First-principles data

* CaZnAs [C2/m]: r2SCAN+rVV10 hole mass (harmonic mean over directions) 0.747 m_e
* Cs2SrZn2Se4 [C2/m]: r2SCAN (remark: doubtful) hole mass (harmonic mean over directions) 0.768 m_e
* K2AgBr5 [I4mm]: MS1 hole mass (harmonic mean over directions) 0.386 m_e
* Y2GeCl2 [R-3m]: r2SCAN+D3(BJ) hole mass (harmonic mean over directions) 0.544 m_e
* Pb2SSe [Fmmm]: HSE06 (remark: doubtful) hole mass (harmonic mean over directions) 0.142 m_e
* CuHg2AlSe4 [I-4]: HSE06 hole mass (harmonic mean over directions) 0.229 m_e
* Cu2CdSiS3Se [Cm]: r2SCAN+D3(BJ)-ATM hole mass (harmonic mean over directions) 0.536 m_e
* WMo2S5Te [Cm], 2D sheet, 2 ML: rVV10 hole mass (harmonic mean over directions) 1.562 m_e
* Mo5Se9Te [Cm]: LDA hole mass (harmonic mean over directions) 0.989 m_e
* H6InGaN2F6 [Cm]: r2SCAN (remark: doubtful) hole mass (harmonic mean over directions) 4.303 m_e
* BiIn3Se6 [P21/m]: PBEsol hole mass (harmonic mean over directions) 1.350 m_e, shear modulus (Hill average) 14.78 GPa, Young's modulus (Hill average) 37.12 GPa, Poisson's ratio (Hill average) 0.256, longitudinal speed of sound in a polycrystal 2.647 km/s
* K2PdS2 [Pbam]: LDA hole mass (harmonic mean over directions) 1.291 m_e